Calculations on Ga5PAs3Sb in R3m (+2.25% uniaxial strain along [11-20]) with GGA-PBEsol (remark: without LO-TO splitting) yield an ω_max(Γ) of 346 cm-1.